Computed values

## Mg2RuH6 (Fm-3m), (111) surface, 7.6 Å film
DFT-r2SCAN results
CBM depth below vacuum: 1.97 eV

## Sn<sub>2</sub>TeSe<sub>6</sub>, neutral Sn-on-Se antisite (next to 1 Sn and 2 Te) in a sheet, supercell size: 27 atoms
DFT-PBEsol results
remark: doubtful
CBM depth below vacuum: 4.84 eV

## Cd2SSe (I-42d), (110) surface, 6.3 Å film
vdW-DF-cx results
CBM depth below vacuum: 4.02 eV

## AgLaAsF, slab cut parallel to the (100) plane, around 8 Å in thickness, indices relative to the ordered structure's axes
DFT-r2SCAN results
CBM depth below vacuum: 3.65 eV